When an isolated neutral Mg–Tl atom pair (lowest state found, V(r)/(Z_1Z_2e²/4πε_0r)) is calculated with scalar-relativistic r2SCAN (remark: not checked against measurements; lacks spin-orbit coupling, which matters here), the screening function of the repulsive pair potential at 1.5 Å is 0.00182, the screening function of the repulsive pair potential at 1.6 Å is 0.00135, the screening function of the repulsive pair potential at 1.8 Å is 0.000747, the screening function of the repulsive pair potential at 2 Å is 0.000382, the screening function of the repulsive pair potential at 2.2 Å is 0.000154 and the screening function of the repulsive pair potential at 2.4 Å is 1.91e-05. When the etch step (*O)2ZrF2 + HCl(g) → (*O)ZrClF2···*OH (HCl adding across the Zr-O back bond; once the site has reacted with 1 HF; Zr in place of the reacting Si atom; the site also has a dative bond to *OH) on (101)-oriented α-cristobalite SiO₂ with 4.9 single surface silanol groups per square nanometer (computational cell spanning 1.63 nm² in the surface plane) is calculated with rev-vdW-DF2//r2SCAN+rVV10 (remark: not checked against measurements), the energy change on adsorption of the intact reactant (negative if bound) is -0.39 eV, the product energy relative to the separated reactants is -0.45 eV and the reaction energy at the most favourable site found (product relative to separated reactants) is -0.59 eV. We ran CCSD(T)//PBE0-D3(BJ) on the gas-phase reaction Mg(nPr)2 → Mg(nPr) + nPr (remark: not checked against measurements) and found that its bond dissociation enthalpy at 298 K is 243.0 kJ/mol. When a surface Ga atom (bonded to 5 O; 4.4 Å below the adsorbate-free surface's top heavy atom) beside intact adsorbed MgCp2 on amorphous InGaZnO₄ with 6.9 OH groups/nm² (coverage = 0.86/nm2) is calculated with r2SCAN on r2SCAN+rVV10 geometries (remark: one small patch, and a learned potential made the glass; the surface is metastable, as it has a lower form; partly dissociated, with a bond stretched by over 18%; a bond of the surface opens), the net Bader charge of the gallium atom in the ground state is 1.93 e and the q_Bader(Ga) with the core hole (hole charge included) is 2.31 e. We ran harmonic transition-state theory on RPBE//rev-vdW-DF2 on C₆H₆* + O* → cyclo[CCHCHCHCHCH]* + OH* on the W(110) surface and found that its log10 of the forward reaction rate per site in s⁻¹ at unit coverages and 200 °C is -3.0, its log10 of the forward reaction rate per site in s⁻¹ at unit coverages and 300 °C is -0.2, its log10 of the forward reaction rate per site in s⁻¹ at unit coverages and 400 °C is 1.8 and its log10 of the reverse rate coefficient in s⁻¹ per surface site at 300 °C, for unit coverages of the reacting species is 10.7. We ran r2SCAN + dilute-defect thermodynamics on a Pt vacancy (VPt) in Pt₂Al₃ (No. 164) (remark: not checked against measurements) and found that its low-temperature effective formation energy at exact stoichiometry is 1.65 eV. When a Cr atom occupying a Mo lattice site (CrMo) in 2H-MoS₂ (No. 194) is calculated with DD-RSH-CAM (remark: less sure for a partly filled d or f shell; this method missed its lab check), the (0/-1) thermodynamic transition level above the valence band edge is 0.77 eV and the (0/-1) thermodynamic transition level below the conduction band edge is 0.69 eV. When the intermediate in the aqueous cleavage of the Si-O bond of SiH-O at a corner of the cage Si4O6, whose other corners bear H (a cluster model of hydrogen silsesquioxane) by H3PO4 (3 further explicit waters, etchant at 1 mol/L, associative path; at this point: adduct) is calculated with ωB97M-V/SMD//B3LYP-D4, the Wiberg bond order (WBO) of the silicon–oxygen bond to the leaving group is 0.62, the IAO charge on the central Si atom is 1.60 e and the IAO-derived partial atomic charge on the O being displaced is -1.00 e. When Cl in place of Ru at the Σ = 9 (221) symmetric tilt grain boundary (tilt axis [1-10]) in CsCl-type RuAl (solute on the roomiest Ru site, 0.80 nm² of boundary per solute atom) is calculated with r²SCAN (remark: not checked against measurements), the E_seg relative to a substitutional site in bulk RuAl (negative if bound) is -0.60 eV. When Nb₃Br₈ (No. 166) is calculated with rev-vdW-DF2 (remark: open d shells are described poorly without a U; only collinear orders in a small cell were searched), the total magnetization per formula unit is 0.00 μ_B and the maximum local moment m_max is 0.09 μ_B. When a rearranged form of bare monoclinic HfO2(001), after replacing 11.4 O per nm² by S (simulation cell with a 1.05 nm² cross-section parallel to the surface) is calculated with r2SCAN+rVV10 (remark: a rebuilt layer, which a real surface needn't reach; from a provisional projection), the average ICOHP of the S-Hf bonds for added S coordinated to 3 Hf is -3.95 eV and the ⟨ICOBI⟩(S–Hf), added S, CN_Hf = 3 is 0.68. We ran ωB97M-V//ωB97X-D3(BJ) on dissociative electron attachment to gas-phase MoSF₂ yielding MoF₂⁻ + S (remark: not checked against measurements; a ground state's spin is unsure) and found that its thermochemical reaction threshold ΔE(0 K) is 3.22 eV.